Simulation summary

Q: What does rev-vdW-DF2 give for one phosphorus atom incorporated on the silicon sublattice of NiSi at 1.6 Å below the Ni/Si-terminated (010) face (crystal axes b, a, c in order of increasing length)?
A: The height h of P above the top atoms of the bare surface is -1.63 Å, the off-center displacement of P is 0.04 Å, the d_min(P–Ni) is 2.18 Å, the d_min(P–Si) is 2.63 Å, the Bader effective charge of P is -0.20 e and the maximal displacement magnitude among host atoms is 0.09 Å.

Q: What does rev-vdW-DF2 give for a single P-for-Rh substitution in the uppermost atomic plane of Rh(100)?
A: The height h of P above the top atoms of the bare surface is -0.26 Å, the off-center displacement of P is 0.26 Å, the d_min(P–Rh) is 2.46 Å, the Bader effective charge of P is -0.05 e and the maximal displacement magnitude among host atoms is 0.03 Å.

Task: estimate the rev-vdW-DF2 result for a substitutional P impurity at a lattice site 4.2 Å beneath the (0001) surface of Ru.
Answer: height h of P above the top atoms of the bare surface -4.21 Å, off-center displacement of P 0.02 Å, d_min(P–Ru) 2.63 Å, Bader effective charge of P -0.30 e and maximal displacement magnitude among host atoms 0.04 Å

Q: What does rev-vdW-DF2 give for P in place of one Co atom in the top plane of the Co/Si-terminated CoSi2(110) surface?
A: The height h of P above the top atoms of the bare surface is 0.21 Å, the off-center displacement of P is 0.21 Å, the d_min(P–Si) is 2.49 Å, the Bader effective charge of P is -0.96 e and the maximal displacement magnitude among host atoms is 0.30 Å.

Q: What does rev-vdW-DF2 give for P in place of one Mo atom 1.7 Å below the Si-terminated hexagonal MoSi2(10-11) surface (P relaxes off the site) (remark: metastable, as the impurity lies lower away from the site)?
A: The height h of P above the top atoms of the bare surface is -0.32 Å, the off-center displacement of P is 1.67 Å, the d_min(P–Si) is 2.24 Å, the d_min(P–Mo) is 2.57 Å, the Bader effective charge of P is -1.09 e and the maximal displacement magnitude among host atoms is 0.98 Å.